EuPd5 [P6/mmm], +1% biaxial strain in the (0001) plane, other dimensions held by GGA-PBEsol → nearest-neighbor distance averaged over all atoms 2.741 angstrom, d_min(Pd–first shell) 2.670 angstrom, longest Pd–neighbour distance in the first coordination sphere 2.678 angstrom
BaSeI [Immm], on the lattice of BaSeBr by HSE06 → nearest-neighbor distance averaged over all atoms 3.001 angstrom, average of the 4 shortest interatomic distances from the I site 3.387 angstrom